Q: What does PBE0-D3(BJ)/SMD//B3LYP-D4 give for the aqueous oxidation of the Si-C bond of Si(OSiH3)2(OH)-CH3 (a cluster model of a low-k organosilicate) by peracetic acid (3 further explicit waters, etchant at 1 mol/L, multistep oxidation) (remark: this method missed its lab check)?
A: The free energy of activation ΔG_act (25 °C, max. rise from reactants or any prior minimum) is 139.3 kJ mol⁻¹ and the log10 of the Eyring rate constant per bond (s⁻¹) at 25 °C and 1 M etchant is -11.6.

Q: What does a mean-field microkinetic model on optB88-vdW//rev-vdW-DF2 (worse than guessing on published processes) give for thermal (non-plasma) ALD of MoSi2 on Si-terminated h-MoSi2(10-11) using MoO2Br2, SiH4 and H2 in sequence (doses: 10 Pa for 2 s then 100 Pa for 10 s then 100 Pa for 10 s, with 5 s purges) (remark: this model missed its lab check; some by-products' volatility is assumed; saturation is unsure, as dense layers rebuild the surface; no growth of MoSi2, with solid SiO2 favoured; that may be false, as this functional puts deposition too far uphill)?
A: The net growth per cycle of molybdenum at a deposition temperature of 400 °C is 0.00 atoms/nm² and the net growth per cycle of silicon at a deposition temperature of 400 °C is 0.00 atoms/nm².

Q: What does RPBE ΔSCF on r2SCAN+rVV10 geometries give for a C atom (in C2H6N; bonded to 3 H and N, and to 2 Ti of the surface) of reacted SiMe2(NMe2)2 (split into C4H10NSi (on Ti), 2 × H (on Ti) and C2H6N (on Ti)) on bare Ti(0001) (coverage 0.84 per nm²) (remark: not checked against measurements; other products may be lower)?
A: The vacuum-referenced C 1s binding-energy shift (work function of the adsorbate-free surface added) vs. gas-phase SiMe2(NMe2)2 (C bonded to 3 H and N) is -0.75 eV.

Q: What does HSE06 on r2SCAN geometries give for an O atom (bonded to 3 Ga; 2.92 Å from the defect) at an O vacancy holding one H (charge +1; as H on metal; the missing O was bonded to 1 In and 2 Ga; nearest metals Ga at 1.9 Å, In at 2.1 Å, Ga at 2.4 Å, Zn at 2.8 Å and In at 3.6 Å) in amorphous indium gallium zinc oxide with an atomic ratio of In:Ga:Zn = 1:2:1 (remark: such values missed their lab check; a learned potential made the glass)?
A: The ¹⁷O C_Q is 5.32 MHz.

Q: What does DFT-LDA give for α-In2Se3-type Al2S2Se QL, atomic order S-Al-S-Al-Se (bottom first) (centred-middle-anion AbCaB stacking, both metals sixfold, clamped to the polar lattice, referenced to the polar form with its fourfold metal below) (remark: not checked against measurements)?
A: The E − E_polar is 198.71 meV per 5-atom cell.

Q: What does DFT (r2SCAN) give for a threefold-coordinated Si atom with one dangling bond and three N neighbours, near the interface between Si3N4 and GaN(1-100) (4.5 Å into the amorphous Si3N4 from interface 1, total charge 0, reaction: Si• + H2 → Si-H + H) (remark: one path at one site in one model; the released atom ends up bonded, not free; not checked against measurements)?
A: The forward reaction barrier is 0.45 eV.

Task: estimate the DFT (r2SCAN) result for a free-standing 1.28 nm thick (0001) film of WC (P-6m2) (9 atomic layers, both faces W-terminated, with 6.8 F atoms/nm² adsorbed in an ordered layer on the top face) (remark: not checked against measurements).
Answer: E_ads per F atom (vs. ½ F2, negative = exothermic, ZPE excluded) -4.05 eV

Q: What does PBEsol ΔSCF on r2SCAN+rVV10 geometries give for a surface Hf atom (bonded to 6 O, and to N of the adsorbate; 0.8 Å below the adsorbate-free surface's top heavy atom) beside the adsorbed product of the step SiH2(NEt2)2 → SiH2(NEt2)* + NEt2* on HfO2(-111) (monoclinic, clean surface) (adsorbate coverage of 0.76 per nm²) (remark: its lab check passed, but had no case like this; the product may have lower forms; less sure for a transition metal in a compound)?
A: The Hf 4f7/2 core-level shift with respect to the substrate line is -0.34 eV.

Task: estimate the HSE06 ΔSCF on r2SCAN+rVV10 geometries result for a Ge atom (in F2Ge; bonded to 2 F, and to 2 O of the surface) of the adsorbed product of the step O-H* + O-GeF3* → (O)2GeF2* + HF (earlier: GeF4 binds at O-H and loses F as HF) on amorphous SiO2 bearing 4.1 OH groups per square nanometer (adsorbate coverage of 0.69 per nm²) (remark: its lab check passed, but had no case like this; one small patch, and a learned potential made the glass; the surface is metastable, as it has a lower form; a 3p hole stands in for the 3d one; the product may have lower forms).
Answer: Ge 3d5/2 binding energy (referenced to the vacuum level of the adsorbate-free surface, calibrated to one measured line) 39.60 eV

Q: What does rev-vdW-DF2 give for the reaction Ir(MeCp)(cod)* + O* → Ir(cyclo[CCH2CH2CHCHCH2CH2CH])(MeCp)* + OH* on Ir(111) precovered with 7.4 O per nm² (1.61 nm² cell, cod: 1,5-cyclooctadiene) (remark: this method missed its lab check on clean surfaces' barriers; includes a transfer of charge that depends on the cell, and is probably overstated)?
A: The activation energy relative to the separately adsorbed reactants is 1.26 eV.

Q: What does hybrid DFT (HSE06) give for the Zr–N complex (Zr_Al–N_i) in 2H-AlN (lowest formation energy configuration for each q) (remark: not checked against measurements)?
A: The relaxation volume in charge state +1 with the Fermi level at the valence band maximum is 18.1 Å^3, the relaxation volume at charge +1, Fermi level at the bottom of the conduction band is 25.1 Å^3, the strain derivative of the defect formation energy, dE_f/dε, for biaxial tension in the (001) plane, q = +1, EF at the VBM is -385 meV/%, the dE_f/dε for uniaxial stress ∥ [100] (ε > 0 in tension, q = +1, EF = E_VBM, min. over orientations) is -175 meV/% and the strain coefficient of the formation energy (tension positive) for uniaxial loading along [100] with free lateral relaxation, most positive over orientations, charge +1, Fermi level at EV is -70 meV/%.

Task: estimate the ωB97M-V//r2SCAN+rVV10 result for the reaction SiH2(g) + CH3* → CH2(SiH3)* (insertion in a surface bond) at a surface Si atom on otherwise H-covered 2×1 surface of 3C-SiC(001) (next to an H-covered Si atom, in-plane cell area 1.52 nm²) (remark: not checked against measurements; a structure isn't fully relaxed).
Answer: E_ads before reaction (negative = bound) -0.30 eV and energy change on going from the separated reactants to the product -2.56 eV

Task: estimate the DFT (r2SCAN) result for ScN (Fm-3m) (pure shear stress on the (110) plane in the [1-10] direction).
Answer: lowest Christoffel eigenvalue ρv² over all propagation directions at 3.5% shear strain 137.6 GPa

Q: What does hybrid DFT (HSE06) give for the Ti–H complex (Ti_Hf–H_i) in HfZrO4 (Pc) (polar orthorhombic phase, Hf and Zr in alternate (001) planes, charge -2, spin 1/2, about C1 symmetry, nucleus: O with 1 Ti at 2.13 Å, 2 Zr at 2.14 to 2.25 Å and 1 Hf at 2.23 Å, 2.13 Å from the atom with the most spin)?
A: The smallest-magnitude principal value of the ¹⁷O hyperfine tensor is -0.81 MHz, the principal component of A(¹⁷O) with the second-largest magnitude is 4.61 MHz, the principal component of A(¹⁷O) with the largest absolute value is 4.70 MHz and the core spin-polarisation contribution to A_iso(¹⁷O) is 0.20 MHz.

Q: What does optB86b-vdW on r2SCAN geometries give for Ir migration by the vacancy mechanism in NiSi (Pnma) (on Ni's site, paired with a vacancy of Ni, axes b < a < c) (remark: not checked against measurements; activation energies built on it missed their lab check)?
A: The migration energy along [100] is 2.79 eV, the upper limit on the migration energy for diffusion in all three dimensions is 2.92 eV and the highest transition-state energy among the impurity hops, referenced to the ground-state impurity–vacancy complex is 2.92 eV.

Task: estimate the DFT (r2SCAN) result for an In atom (with a share of the trapped electrons; neighbours O at 2.07, 2.10 and 2.19 Å; nearest metal In at 2.92 Å; 1.41 Å from the defect) at an O vacancy (charge 0; the missing O was bonded to 4 In; nearest metals In at 1.4 Å, In at 2.0 Å, In at 2.4 Å, In at 2.5 Å and Zn at 3.3 Å) in amorphous In-Zn-O with In:Zn = 1:1 (remark: such values missed their lab check, which had only other elements; a learned potential made the glass).
Answer: C_Q (e²qQ/h) of ¹¹⁵In -209 MHz and quadrupole asymmetry parameter η 0.78